DFT results

A 2D sheet of plumbous oxide (PbO) (uniaxial strain ε_yy = +1.2%, y in-plane and ⊥ shortest lattice vector) was studied in PBE, where its ionization energy equals 4.69 eV.
Hf4CN2 in I4/mmm, no. 139 (lattice parameters set to Nb4CN2 values) was studied in vdW-DF-cx, where its density of states within about 0.2 eV of the Fermi level equals 0.468 states/eV per atom.